| compound | symmetry | case | functional | remark | result |
|---|---|---|---|---|---|
| WMoSSe3 | P3m1 | Se_S[0], 24-atom simulation cell | PBE+D3(BJ) | - | mean outward shift of the defect site's first shell of neighbours 0.027 Å; largest shift of a host atom 0.028 Å |
| Hf3ZrSe8 | P2/m | V_Hf[0] (site 1 of 3), 24-atom simulation cell | PBE+D3(BJ) | - | mean outward shift of the defect site's first shell of neighbours -0.058 Å; largest shift of a host atom 0.115 Å |
| Pt3PdSi2 | C222 | V_Pt[0] (site 3 of 3), 24-atom simulation cell | DFT (PBE) | doubtful: the result may have an error that comes from the set-up or the analysis | mean outward shift of the defect site's first shell of neighbours -0.029 Å |
| KSb2 | Fd-3m | neutral K vacancy, 24-atom cell | DFT (PBEsol) | doubtful: the cell's symmetry or starting geometry may have kept it from a lower structure | mean outward shift of the defect site's first shell of neighbours -0.058 Å; largest shift of a host atom 0.121 Å |
| Zr8CN7 | P-1 | V_Zr[0] (site 2 of 4), 32-atom simulation cell | DFT (PBE) | - | mean outward shift of the defect site's first shell of neighbours 0.103 Å; largest shift of a host atom 0.108 Å |
| Zr3Si3N8 | R3 | V_N[0] (next to 3 Si), 28-atom simulation cell | DFT (PBEsol) | - | mean outward shift of the defect site's first shell of neighbours 0.017 Å; largest shift of a host atom 0.178 Å |
| ZrTa4C5 | I4/m | V_Ta[0], 30-atom simulation cell | DFT (PBEsol) | - | mean outward shift of the defect site's first shell of neighbours 0.068 Å; largest shift of a host atom 0.114 Å |
| Ge3Si3N8 | Pm | V_N[0] (site 5 of 8), 28-atom simulation cell | DFT (PBE) | - | mean outward shift of the defect site's first shell of neighbours 0.138 Å; largest shift of a host atom 0.856 Å |
| In5AlN6 | P3m1 | neutral In vacancy (site 2 of 5), 36-atom cell | DFT (PBEsol) | - | mean outward shift of the defect site's first shell of neighbours 0.186 Å; largest shift of a host atom 0.259 Å |
| YGe2SbTe5 | P3m1 | neutral Te vacancy (next to 6 Ge), 36-atom cell | rev-vdW-DF2 | - | mean outward shift of the defect site's first shell of neighbours -0.092 Å; largest shift of a host atom 0.179 Å |
| HfNbCrN3 | P3m1 | V_Hf[0], 24-atom simulation cell | DFT (PBE) | doubtful: the cells may differ in a second way, such as a distortion that only some of them made, so their differences needn't come from the stated change | mean outward shift of the defect site's first shell of neighbours 0.122 Å; largest shift of a host atom 0.405 Å |
| Nb2CN | P-3m1 | V_Nb[0], 36-atom simulation cell | DFT (PBEsol) | - | mean outward shift of the defect site's first shell of neighbours 0.079 Å; largest shift of a host atom 0.118 Å |
| Ge4Si | Imma | neutral Si vacancy, 30-atom cell | DFT (PBEsol) | - | mean outward shift of the defect site's first shell of neighbours -0.305 Å; largest shift of a host atom 0.411 Å |
| KMo3Se3 | P63/m | neutral K vacancy, 28-atom cell | DFT (r2SCAN) | - | mean outward shift of the defect site's first shell of neighbours 0.005 Å; largest shift of a host atom 0.023 Å |
| Hf2Ta3C5 | C2/m | V_C[0] (site 1 of 3), 30-atom simulation cell | DFT (PBE) | - | mean outward shift of the defect site's first shell of neighbours 0.096 Å; largest shift of a host atom 0.133 Å |
| InGa2Sb3 | I-4m2 | V_Ga[0], 30-atom simulation cell | DFT (PBEsol) | - | mean outward shift of the defect site's first shell of neighbours -0.384 Å; largest shift of a host atom 0.453 Å |
| Sc2CO | R-3m | V_O[0], 28-atom simulation cell | DFT (r2SCAN) | - | mean outward shift of the defect site's first shell of neighbours 0.054 Å; largest shift of a host atom 0.061 Å |
| Ge6Si | C2/m | V_Ge[0] (site 2 of 6), 56-atom simulation cell | DFT (PBE) | - | mean outward shift of the defect site's first shell of neighbours -0.353 Å; largest shift of a host atom 0.511 Å |
| RhF3 | R-3c | V_F[0], 32-atom simulation cell | DFT (PBEsol) | - | mean outward shift of the defect site's first shell of neighbours -0.086 Å; largest shift of a host atom 0.126 Å |
| GeSi4 | R-3m | V_Si[0] (site 2 of 4), 30-atom simulation cell | DFT (PBE) | - | mean outward shift of the defect site's first shell of neighbours -0.173 Å; largest shift of a host atom 0.401 Å |
| Y2ScAlO6 | P-6m2 | neutral O vacancy (next to 3 Sc), 30-atom cell | DFT (PBEsol) | - | mean outward shift of the defect site's first shell of neighbours 0.016 Å; largest shift of a host atom 0.032 Å |
| Y2Sc3N5 | C2/m | neutral Sc vacancy (site 1 of 2), 30-atom cell | DFT-LDA | - | mean outward shift of the defect site's first shell of neighbours 0.189 Å; largest shift of a host atom 0.199 Å |
| WTaN2 | P-6m2 | V_W[0], 36-atom simulation cell | DFT (PBEsol) | - | mean outward shift of the defect site's first shell of neighbours 0.055 Å; largest shift of a host atom 0.122 Å |
| tetragonal WO3 | P4/nmm | V_O[0] (next to 2 W), 32-atom supercell at -0.8% (001) epitaxial strain | DFT-LDA | - | mean outward shift of the defect site's first shell of neighbours 0.121 Å; largest shift of a host atom 0.213 Å |